monoclinic Au8In3Ge2 (C2/m, No. 12)
functional: r²SCAN
average Bader charge of Au: -0.44 e
average Bader charge of In: 0.83 e
average Bader charge of Ge: 0.53 e

triclinic C30H24CdN4O8 (P-1, No. 2)
functional: r2SCAN+rVV10
average Bader charge of N: -1.34 e
average Bader charge of H: 0.21 e
average Bader charge of Cd: 1.35 e
average Bader charge of C: 0.30 e
average Bader charge of O: -1.26 e